LAK + Landauer transport run on interstitial fluorine impurity at the (110) twin plane of NiSi (MnP prototype), solute coverage 1.47 atoms/nm² (remark: the same calculation in r2SCAN missed its lab check on pure metals' clean boundaries) finished: impurity-induced excess boundary resistance (resistance × area) = 0.46 fΩ m², specific resistance = 1.65 fΩ m², mean electron reflection probability = 49.7 %, Landauer–Büttiker conductance per unit area = 0.3015 ×10¹⁵ S/m²
r²SCAN + defect scattering theory run on Ir [Fm-3m], substitutional tellurium (remark: spin-orbit coupling would change it) finished: residual resistivity per atomic percent in the dilute limit = 4.76 μΩ cm per at.%
RPBE on rescaled r²SCAN geometries run on MoP [P-6m2], isolated 3.08 nm thick (10-10) slab, [1-210] transport at 300 K, 22 atomic planes, top and bottom surfaces differ, upper one terminated by P (remark: not checked against measurements) finished: G_ball/W = 21.2 G₀/nm, ballistic conductance per unit cross-sectional area = 0.529 ×10¹⁵ S/m², Sharvin conductance per unit area relative to the bulk value = 0.876, (σ/τ)/(σ/τ)_bulk at equal constant τ = 0.717
PBEsol on HSE06 geometries run on 4H-SiC [P63mc], nickel substitutional on silicon, 4H polytype, charge +1, spin 1/2, on the hexagonal site of Si, about Cs symmetry, nucleus: Ni with 4 C at 1.92 to 1.94 Å, part of the defect and with the most spin (remark: transition-metal guests' couplings missed their lab check; much of the isotropic part may be the PAW potential's error; the orbital term is left out, and may be large) finished: ⁶¹Ni isotropic hyperfine coupling constant a_iso = 19.2 MHz
LAK on r²SCAN geometries run on amorphous InGaZnO4, interstitial H (charge 0; as H on metal; nearest metals Zn at 1.7 Å, Zn at 2.7 Å, Zn at 2.8 Å, Ga at 2.9 Å and Zn at 3.0 Å) (remark: not checked against measurements; a learned potential made the glass; this form is never the stable one in HSE06) finished: root-mean-square width of the entire electron spin resonance spectrum arising from indium, gallium and hydrogen hyperfine interactions = 18.7 mT, RMS field spread σ_B of the whole In, Ga and H EPR hyperfine pattern about its center of gravity (largest single-nucleus contribution excluded) = 3.2 mT, spin participation ratio (as a fraction of a cell of about 170 atoms) = 0.032
r²SCAN+rVV10 run on ZrCp(NMe2)3 adsorbed on bare Ge(100), with buckled dimers (p(2×2)), associative (non-dissociative) adsorption at 0.78 nm⁻² finished: shortest bond from adsorbate N to surface Ge = 2.12 Å, largest Δr(Zr–N) upon adsorption = 0.225 Å, largest Δr(Zr–C) upon adsorption = -0.066 Å, largest Δr(C–N) upon adsorption = 0.037 Å
rev-vdW-DF2 run on Se_Pd in free-standing monolayer penta-PdSe2 finished: favored charge state with the Fermi energy at the gap centre = 0.00 e
rev-vdW-DF2 run on reaction Cu(dmap)* → Cu* + dmap* on Al-terminated θ-CuAl2(001), dmap: 1-dimethylamino-2-propoxide (remark: the saddle has no imaginary mode on a rigid slab; the surface itself rearranges) finished: Cu-N separation at the saddle point for the dissociating bond = 3.15 Å, q_Bader(ads) at the TS = -2.15 e, zero-point energy correction to the forward activation energy = -0.03 eV
DFT (r2SCAN) run on hcp-Ru STGB (10-11)[1-210] with Nb solute, solute concentration at the boundary of 1 atom/0.66 nm² (remark: not checked against measurements) finished: surface segregation energy from a substitutional site in bulk Ru, solute at its most stable site on either fracture surface (negative if bound) = -0.45 eV
r²SCAN-D4//ωB97X-D3(BJ) run on gas-phase DEA reaction e⁻ + NiF → Ni⁻ + F (remark: not checked against measurements; an electronic state is unsure) finished: 0 K thermochemical limit for the reaction = 3.41 eV
PBEsol on HSE06 geometries run on α-quartz SiO2, silicon–oxygen divacancy, charge +1, spin 1/2, about C1 symmetry, nucleus: Si with 4 O at 1.57 to 1.90 Å, 1.9 Å from the atom with the most spin (remark: this charge is never the stable one; the isotropic part lacks core polarization) finished: ²⁹Si isotropic hyperfine coupling constant = 9.04 MHz, anisotropic ²⁹Si hyperfine constant b (A∥ = a + 2b) = -0.99 MHz
r²SCAN+rVV10 run on amorphous Si36F8O68 representing fluorosilicate glass (SiOF) with 7 at.% F, reaction Si-F + HCl → Si-Cl + HF of one molecule with one Si-F bond, evaluated at one typical 1.58 Å bond, with the attacked Si centre forming one Si–F bond (1.58 Å) and three Si–O bonds (1.60, 1.60, 1.62 Å), and the displaced F linked to 1 Si (remark: this method missed its lab check on reaction energies; the glass is a bond-switching model) finished: ΔG_rxn (25 °C, gas-phase byproduct, each gas at 1 bar) = 0.72 eV, ΔG_rxn (400 °C, gas-phase byproduct, each gas at 1 bar) = 0.72 eV, ΔG_rxn (900 °C, gas-phase byproduct, each gas at 1 bar) = 0.72 eV
HSE06-D3(BJ)//r²SCAN+rVV10 run on a-Ta2O5 with an OH site density of 4.7 sites/nm², reaction O-H* + MoO2Cl2 → O-MoO2Cl* + HCl at a full inhibitor layer of trimethoxy(propyl)silane (bound by Si(nPr)(OMe)3 + H* → SiC5H13O2* + CH4O; 1.6 per nm²), 1.27 nm² surface unit cell (remark: not checked against measurements; one patch of a glass that a learned potential made; the slab has a lower form) finished: transition-state energy relative to the separated reactants = -0.41 eV, activation barrier from the adsorbed state = 0.67 eV, shift of the transition-state energy by the inhibitor, inhibited less uninhibited surface, each at its best site = 0.96 eV, reaction energy with the products still adsorbed, referenced to the separated reactants = -0.86 eV, net reaction energy with reactants and products at infinite separation = -0.41 eV
optB88-vdW//rev-vdW-DF2 run on elementary step CCHCHCCHO* + * → CCHCHCCO* + H* on Rh(211) (remark: not checked against measurements) finished: reaction energy at infinite separation of the adsorbed species = -0.01 eV
LAK on r²SCAN geometries run on amorphous In-Ga-Zn oxide (In:Ga:Zn = 4:2:3), O atom (bonded to 2 In and 2 Zn; 2.97 Å from the defect) at an O vacancy (charge 0; the missing O was bonded to 2 In, 1 Ga and 1 Zn; nearest metals In at 1.7 Å, Zn at 1.9 Å, In at 2.5 Å, Ga at 2.6 Å and Zn at 3.5 Å) (remark: such values missed their lab check; a learned potential made the glass; it may ionize in a larger cell) finished: C_Q (e²qQ/h) of ¹⁷O = -2.24 MHz
DFT (PBEsol) run on hydroxylated (0001) surface of wurtzite ZnO with 5.6 bridging OH groups per nm², band of the rock of CH3 bonded to Si (mixed with the antisymmetric Si-C stretch of CH3 bonded to Si; the 2nd highest in wavenumber of 3 such; 2 modes per cell) at the reacting site after the step O-H* + SiMe3(NMe2) → O-SiMe3* + HNMe2, 1.1 nm² supercell (remark: such values missed their lab check in r2SCAN+rVV10; the slab has an unscreened polarization field; the product may have lower forms) finished: harmonic freq. (intensity-weighted avg.) = 716 1/cm